Crystal & System & Functional & Remark & Overall reaction energy per atom removed [eV] \\
\hline
GaF₃(011̄2) (6-fold coordinated site) & reaction Ga* + 3 F* + 3 H(Me2amd)(g) → Ga vacancy + Ga(Me2amd)3(g) + 3 HF(g) (Me2amd = N,N'-dimethylacetamidinate) at a top Ga atom (originally bonded to 6 F), cell area 2.01 nm² & HSE06-D3(BJ)//r²SCAN+rVV10 & r2SCAN+rVV10 missed its lab check on which materials etch & 4.07 \\
fluorinated m-ZrO₂(1̄11) with 18.0 F/nm² & reaction Zr* + 4 F* + 4 SiH4(g) → Zr vacancy + ZrH4(g) + 4 SiH3F(g) at a top Zr atom (originally bonded to 6 F; already out on the surface, 6.4 Å from its lattice site), reconstructed surface, 1.33 nm² cell & ωB97M-V//r²SCAN+rVV10 & r2SCAN+rVV10 missed its lab check on which materials etch; the surface has many rebuilt forms, and lower ones may exist; the surface is metastable, as it has a lower form & 7.30 \\